Simulation summary

| Compound | Symmetry | System | Method | Remark | Result |
|---|---|---|---|---|---|
| anatase TiO2 | - | point defect Cr_Ti, charge +1, spin 1/2, about Cs symmetry, nucleus: O with 1 Cr at 1.90 Å and 2 Ti at 1.96 to 1.98 Å, 1.9 Å from the atom with the most spin, mean of 2 alike | HSE06 | - | ¹⁷O isotropic hyperfine coupling constant 3.15 MHz; axial component of the ¹⁷O hyperfine tensor, (A∥ − A_iso)/2 -5.42 MHz; electric quadrupole interaction constant eQV_zz/h of O-17 -3.55 MHz; asymmetry parameter η 0.21; Voronoi spin population of the atom 0.015 electrons; PAW-sphere p spin population of the atom 0.005 electrons |
| α-Al2O3 | R-3c | Cu_i-C_O associate, charge 0, spin 1/2, about C1 symmetry, nucleus: O with 4 Al at 1.88 to 2.12 Å and 1 Cu at 2.06 Å, 2.06 Å from the atom with the most spin | DD-PBE0 on HSE06 geometries | - | ¹⁷O isotropic hyperfine coupling constant -35.6 MHz; axial component of the ¹⁷O hyperfine tensor, (A∥ − A_iso)/2 -7.98 MHz; electric quadrupole interaction constant eQV_zz/h of O-17 1.44 MHz; Voronoi spin population of the atom 0.042 electrons |
| monoclinic HfO2 | P21/c | Lu on Hf's site next to W on Hf's site, charge 0, spin 1/2, about C1 symmetry, nucleus: O with 1 W at 1.92 Å, 1 Hf at 2.10 Å and 1 Lu at 2.32 Å, 1.92 Å from the atom with the most spin | HSE06 | - | ¹⁷O isotropic hyperfine coupling constant 0.50 MHz; axial component of the ¹⁷O hyperfine tensor, (A∥ − A_iso)/2 -7.13 MHz; electric quadrupole interaction constant eQV_zz/h of O-17 -3.07 MHz; asymmetry parameter η 0.61; Voronoi spin population of the atom 0.041 electrons; PAW-sphere p spin population of the atom 0.017 electrons |
| HfSiO4 | I41/amd | V_Si-P_Si associate, charge 0, spin 1/2, about C1 symmetry, nucleus: O with 1 O at 1.31 Å and 2 Hf at 2.18 to 2.29 Å, 1.31 Å from the atom with the most spin | PBEsol on HSE06 geometries | - | ¹⁷O isotropic hyperfine coupling constant -10.9 MHz; axial component of the ¹⁷O hyperfine tensor, (A∥ − A_iso)/2 -48.3 MHz; electric quadrupole interaction constant eQV_zz/h of O-17 -12.8 MHz; Voronoi spin population of the atom 0.284 electrons |
| monoclinic ZrO2 | - | V_O-Sr_Zr associate, charge -1, spin 1/2, on the O site with 3 Zr at a mean 2.09 Å, about C1 symmetry, nucleus: O with 4 Zr at 2.17 to 2.33 Å, 2.18 Å from the atom with the most spin | PBEsol on HSE06 geometries | - | ¹⁷O isotropic hyperfine coupling constant -8.91 MHz; axial component of the ¹⁷O hyperfine tensor, (A∥ − A_iso)/2 -4.12 MHz; electric quadrupole interaction constant eQV_zz/h of O-17 0.63 MHz; Voronoi spin population of the atom 0.075 electrons |
| beta-Ga2O3 | - | point defect Hg_Ga, charge +1, spin 1, on the Ga site with 6 O at a mean 2.00 Å, about Cs symmetry, nucleus: O with 2 Ga at 1.86 to 1.97 Å and 1 Hg at 2.15 Å, 2.15 Å from the atom with the most spin, mean of 2 alike | DD-PBE0 on HSE06 geometries | - | ¹⁷O isotropic hyperfine coupling constant -23.3 MHz; axial component of the ¹⁷O hyperfine tensor, (A∥ − A_iso)/2 -28.1 MHz; electric quadrupole interaction constant eQV_zz/h of O-17 7.76 MHz; Voronoi spin population of the atom 0.333 electrons |
| tetragonal SrTiO3 | I4/mcm | point defect Pt_Ti, charge -1, spin 1/2, about C1 symmetry, nucleus: O with 1 Ti at 1.92 Å, 1 Pt at 2.00 Å and 4 Sr at 2.62 to 2.90 Å, 2.0 Å from the atom with the most spin | PBEsol on HSE06 geometries | some of the distortion may be the host's own | ¹⁷O isotropic hyperfine coupling constant -11.0 MHz; axial component of the ¹⁷O hyperfine tensor, (A∥ − A_iso)/2 -1.80 MHz; electric quadrupole interaction constant eQV_zz/h of O-17 -5.93 MHz; Voronoi spin population of the atom 0.011 electrons |
| ordered Hf0.5Zr0.5O2 | Pc | point defect Au_Hf, polar orthorhombic phase, Hf and Zr in alternate (001) planes, charge 0, spin 1/2, about C1 symmetry, nucleus: O with 2 Zr at 2.07 to 2.16 Å and 1 Hf at 2.12 Å, 4.45 Å from the atom with the most spin | HSE06 | - | ¹⁷O isotropic hyperfine coupling constant -17.2 MHz; axial component of the ¹⁷O hyperfine tensor, (A∥ − A_iso)/2 -7.28 MHz; electric quadrupole interaction constant eQV_zz/h of O-17 -1.62 MHz; asymmetry parameter η 0.61; Voronoi spin population of the atom 0.045 electrons; l = 0 projected spin population in the atom's PAW sphere 0.002 electrons |
| MgO | - | point defect Zr_Mg, charge 0, spin 1, about D4h symmetry, nucleus: O with 6 Mg at 2.09 to 2.11 Å, 4.71 Å from the atom with the most spin, mean of 8 alike | DD-PBE0 on HSE06 geometries | - | ¹⁷O isotropic hyperfine coupling constant -0.56 MHz; axial component of the ¹⁷O hyperfine tensor, (A∥ − A_iso)/2 -0.14 MHz; electric quadrupole interaction constant eQV_zz/h of O-17 0.20 MHz; Voronoi spin population of the atom 0.001 electrons |
| α-quartz GeO2 | P3121 | H_i-Y_Ge associate, charge +1, spin 1/2, about C1 symmetry, nucleus: O with 1 Ge at 1.79 Å and 1 Y at 3.03 Å, with the most spin | DD-PBE0 on HSE06 geometries | a lower, rearranged state exists | ¹⁷O isotropic hyperfine coupling constant -44.0 MHz; axial component of the ¹⁷O hyperfine tensor, (A∥ − A_iso)/2 -139 MHz; electric quadrupole interaction constant eQV_zz/h of O-17 -14.8 MHz; Voronoi spin population of the atom 0.969 electrons |
| Si2N2O | Cmc21 | P_Si-B_Si associate, charge -1, spin 1/2, about C1 symmetry, nucleus: O with 1 Si at 1.63 Å and 1 P at 1.65 Å, 1.65 Å from the atom with the most spin | r2SCAN on HSE06 geometries | this charge is never the stable one; in a test radical the isotropic part was over 25% off the all-electron value | ¹⁷O isotropic hyperfine coupling constant -131 MHz; axial component of the ¹⁷O hyperfine tensor, (A∥ − A_iso)/2 -14.7 MHz |
| hexagonal La2O3 | P-3m1 | Zr_La-F_O associate, charge +1, spin 1/2, on the O site with 6 La at a mean 2.73 Å, about C1 symmetry, nucleus: O with 1 Zr at 2.16 Å and 3 La at 2.49 to 2.64 Å, 2.16 Å from the atom with the most spin | DD-PBE0 on HSE06 geometries | - | ¹⁷O isotropic hyperfine coupling constant -14.4 MHz; axial component of the ¹⁷O hyperfine tensor, (A∥ − A_iso)/2 -1.79 MHz; electric quadrupole interaction constant eQV_zz/h of O-17 -0.69 MHz; Voronoi spin population of the atom 0.020 electrons |
| bixbyite In2O3 | - | point defect Pd_In, charge 0, spin 1/2, on the In site with 6 O at a mean 2.18 Å, about Ci symmetry, nucleus: O with 1 Pd at 2.06 Å and 3 In at 2.18 to 2.24 Å, 2.06 Å from the atom with the most spin, mean of 2 alike | HSE06 | - | ¹⁷O isotropic hyperfine coupling constant -13.1 MHz; axial component of the ¹⁷O hyperfine tensor, (A∥ − A_iso)/2 -3.00 MHz; electric quadrupole interaction constant eQV_zz/h of O-17 -4.40 MHz; asymmetry parameter η 0.43; Voronoi spin population of the atom 0.014 electrons; l = 0 projected spin population in the atom's PAW sphere 0.002 electrons |
| cubic Y2O3 | Ia-3 | Fe on Y's site, charge +1, spin 2, on the Y site with 6 O at a mean 2.28 Å, about Ci symmetry, nucleus: O with 1 Fe at 2.24 Å and 3 Y at 2.24 to 2.29 Å, 2.24 Å from the atom with the most spin, mean of 2 alike | HSE06 | - | ¹⁷O isotropic hyperfine coupling constant -12.0 MHz; axial component of the ¹⁷O hyperfine tensor, (A∥ − A_iso)/2 -4.28 MHz; electric quadrupole interaction constant eQV_zz/h of O-17 -2.69 MHz; asymmetry parameter η 0.06; Voronoi spin population of the atom 0.112 electrons; l = 0 projected spin population in the atom's PAW sphere 0.006 electrons |
| α-quartz SiO2 | P3221 | Ir on Si's site, charge -2, spin 1/2, about C1 symmetry, nucleus: O with 2 Si at 1.59 to 1.64 Å, 4.35 Å from the atom with the most spin | PBEsol on HSE06 geometries | - | ¹⁷O isotropic hyperfine coupling constant -3.46 MHz; axial component of the ¹⁷O hyperfine tensor, (A∥ − A_iso)/2 -0.69 MHz; electric quadrupole interaction constant eQV_zz/h of O-17 -4.81 MHz; Voronoi spin population of the atom 0.004 electrons |
| zircon-type ZrSiO4 | - | point defect P_Si, charge -2, spin 1/2, about C1 symmetry, nucleus: O with 1 P at 1.66 Å and 2 Zr at 2.10 to 2.22 Å, 1.66 Å from the atom with the most spin | r2SCAN on HSE06 geometries | this charge is never the stable one; in a test radical the isotropic part was over 25% off the all-electron value | ¹⁷O isotropic hyperfine coupling constant -59.4 MHz; axial component of the ¹⁷O hyperfine tensor, (A∥ − A_iso)/2 -14.4 MHz |